Crystal	Symmetry	Case	Method	Energy difference ΔE with respect to the unstrained lattice [meV per atom]	σ_uniaxial (tensile > 0) [GPa]
Nb2VNi	Ama2	-0.8% uniaxial strain along [010]	PET-MAD-S 1.6 (machine-learned potential)	0.418	-1.164